Calculated properties

hexagonal AgLaSi (space group #194) was studied in r²SCAN, where its d$_{NN}$(Ag–Si) equals 2.58 Å and its d$_{NN}$(La–Ag) equals 3.30 Å. Within r²SCAN, AuZr6N4 (space group Cmcm) is found to have a d$_{NN}$(Zr–N) of 2.20 Å and a d$_{NN}$(Au–Zr) of 2.76 Å. Within r2SCAN+U, NiMn(PO4)2 (space group P21/m) is found to have a d$_{NN}$(P–O) of 1.49 Å, a d$_{NN}$(Mn–O) of 1.87 Å and a d$_{NN}$(Ni–O) of 1.94 Å. Within r²SCAN, trigonal IrAgSbO$_{6}$ (space group #163) is found to have a d$_{NN}$(Ir–O) of 1.94 Å, a d$_{NN}$(Sb–O) of 2.01 Å and a d$_{NN}$(Ag–O) of 2.35 Å. Within r²SCAN, Mg4Ag5Ga2 (space group P2/m) is found to have a nearest-neighbour spacing d(Ga–Ga) of 2.54 Å, a d$_{NN}$(Ag–Ga) of 2.65 Å, a nearest-neighbour spacing d(Ag–Ag) of 2.78 Å, a d$_{NN}$(Mg–Ag) of 2.85 Å and a d$_{NN}$(Mg–Ga) of 2.87 Å. Within r²SCAN, monoclinic PtIr$_{2}$La$_{6}$N (space group #14) is found to have a d$_{NN}$(La–N) of 2.53 Å, a d$_{NN}$(La–Ir) of 2.81 Å and a d$_{NN}$(La–Pt) of 2.86 Å. rhombohedral BiGdCa$_{2}$O$_{6}$ (space group #146) was studied in r²SCAN, where its d$_{NN}$(Bi–O) equals 2.10 Å, its d$_{NN}$(Gd–O) equals 2.23 Å and its d$_{NN}$(Ca–O) equals 2.31 Å. Within r²SCAN, hexagonal AlMo$_{4}$GeC$_{2}$ (space group #187) is found to have a d$_{NN}$(Mo–C) of 2.11 Å, a d$_{NN}$(Mo–Ge) of 2.68 Å and a d$_{NN}$(Mo–Al) of 2.80 Å. Within r²SCAN, hexagonal Ga$_{3}$RhNb$_{2}$ (space group #194) is found to have a d$_{NN}$(Rh–Ga) of 2.51 Å and a nearest-neighbour spacing d(Nb–Nb) of 2.82 Å. monoclinic AuPtLa$_{4}$ (space group #11) was studied in r²SCAN, where its d$_{NN}$(La–Pt) equals 2.93 Å and its d$_{NN}$(La–Au) equals 3.04 Å. hexagonal Na$_{3}$GdMn$_{3}$O$_{15}$As$_{3}$ (space group #176) was studied in r2SCAN+U, where its d$_{NN}$(As–O) equals 1.66 Å, its d$_{NN}$(Mn–O) equals 1.89 Å, its d$_{NN}$(Na–O) equals 2.28 Å and its d$_{NN}$(Gd–O) equals 2.49 Å. tetragonal Zn$_{5}$CuPd$_{4}$ (space group #123) was studied in r²SCAN, where its d$_{NN}$(Cu–Zn) equals 2.53 Å and its d$_{NN}$(Pd–Zn) equals 2.63 Å. Within r2SCAN+U, trigonal VNbTaO$_{6}$ (space group #163) is found to have a d$_{NN}$(Nb–O) of 2.00 Å, a d$_{NN}$(Ta–O) of 2.00 Å and a d$_{NN}$(V–O) of 2.10 Å. triclinic C$_{3}$H$_{8}$N$_{10}$O (space group #2) was studied in r2SCAN+rVV10, where its d$_{NN}$(H–N) equals 1.02 Å, its d$_{NN}$(C–H) equals 1.08 Å, its d$_{NN}$(C–O) equals 1.26 Å, its d$_{NN}$(C–N) equals 1.29 Å and its nearest-neighbour spacing d(N–N) equals 1.29 Å. Within r²SCAN, tetragonal GaZnCu$_{4}$TiSc (space group #123) is found to have a d$_{NN}$(Cu–Zn) of 2.56 Å, a d$_{NN}$(Ti–Cu) of 2.56 Å, a d$_{NN}$(Cu–Ga) of 2.67 Å and a d$_{NN}$(Sc–Cu) of 2.67 Å. monoclinic C$_{14}$H$_{20}$O$_{5}$ (space group #4) was studied in r2SCAN+rVV10, where its d$_{NN}$(H–O) equals 0.97 Å, its d$_{NN}$(C–H) equals 1.08 Å, its d$_{NN}$(C–O) equals 1.38 Å and its nearest-neighbour spacing d(C–C) equals 1.39 Å. Within r²SCAN, hexagonal Co$_{3}$GdB$_{2}$ (space group #191) is found to have a d$_{NN}$(Co–B) of 2.07 Å and a d$_{NN}$(Gd–B) of 2.92 Å. tetragonal Pt$_{9}$Zr$_{2}$Y (space group #123) was studied in r²SCAN, where its d$_{NN}$(Zr–Pt) equals 2.80 Å, its nearest-neighbour spacing d(Pt–Pt) equals 2.83 Å and its d$_{NN}$(Y–Pt) equals 2.86 Å. tetragonal Cr$_{2}$TiB$_{2}$ (space group #139) was studied in r²SCAN, where its nearest-neighbour spacing d(B–B) equals 1.71 Å, its d$_{NN}$(Cr–B) equals 2.21 Å and its d$_{NN}$(Ti–B) equals 2.45 Å. monoclinic UBa$_{2}$Na$_{3}$Se$_{6}$ (space group #12) was studied in r2SCAN+rVV10, where its d$_{NN}$(U–Se) equals 2.75 Å, its d$_{NN}$(Na–Se) equals 2.98 Å and its d$_{NN}$(Ba–Se) equals 3.20 Å. Within r²SCAN, hexagonal Mo$_{3}$Sr$_{2}$As$_{3}$ (space group #187) is found to have a nearest-neighbour spacing d(Mo–Mo) of 2.65 Å, a d$_{NN}$(Mo–As) of 2.71 Å and a d$_{NN}$(Sr–As) of 3.04 Å. Within r2SCAN+rVV10, cubic ZnYb$_{2}$Se$_{4}$ (space group #227) is found to have a d$_{NN}$(Zn–Se) of 2.46 Å and a d$_{NN}$(Yb–Se) of 2.81 Å. Within r2SCAN+rVV10, triclinic C$_{14}$H$_{17}$IO$_{3}$ (space group #2) is found to have a d$_{NN}$(C–H) of 1.08 Å, a d$_{NN}$(C–O) of 1.21 Å, a nearest-neighbour spacing d(C–C) of 1.34 Å and a d$_{NN}$(C–I) of 2.11 Å. CeNbO4I (space group C2/m) was studied in r²SCAN, where its d$_{NN}$(Nb–O) equals 1.83 Å, its d$_{NN}$(Ce–O) equals 2.20 Å and its nearest-neighbour spacing d(I–I) equals 3.31 Å. Within r2SCAN+rVV10, Rb5Br2Cl3 (space group C2/m) is found to have a d$_{NN}$(Rb–Cl) of 3.11 Å and a d$_{NN}$(Rb–Br) of 3.53 Å. Within r2SCAN+rVV10, orthorhombic BaGeP (space group #51) is found to have a d$_{NN}$(Ge–P) of 2.22 Å and a d$_{NN}$(Ba–P) of 3.28 Å. Within r²SCAN, tetragonal GaPtIrMn (space group #119) is found to have a d$_{NN}$(Ir–Ga) of 2.67 Å, a d$_{NN}$(Mn–Ir) of 2.67 Å and a d$_{NN}$(Mn–Pt) of 2.67 Å. Ni3CuAl4 (space group P4/mmm) was studied in r²SCAN, where its d$_{NN}$(Ni–Al) equals 2.46 Å and its d$_{NN}$(Cu–Al) equals 2.56 Å. tetragonal Al$_{5}$Co$_{4}$Mn (space group #123) was studied in r²SCAN, where its d$_{NN}$(Co–Al) equals 2.43 Å and its d$_{NN}$(Mn–Al) equals 2.60 Å. Within r²SCAN, Y2TiRh5B2 (space group P4/mbm) is found to have a d$_{NN}$(Rh–B) of 2.25 Å, a d$_{NN}$(Ti–Rh) of 2.71 Å and a d$_{NN}$(Y–B) of 2.74 Å. Within r²SCAN, tetragonal PtNi (space group #141) is found to have a d$_{NN}$(Ni–Pt) of 2.62 Å. trigonal InCaKCl$_{6}$ (space group #163) was studied in r2SCAN+rVV10, where its d$_{NN}$(In–Cl) equals 2.53 Å, its d$_{NN}$(Ca–Cl) equals 2.73 Å and its d$_{NN}$(K–Cl) equals 3.09 Å.